DFT results

We ran AM05 on Mn2CSb (P6_3/mmc) and found that its magnetic moment per atom is 0.92 μB per atom.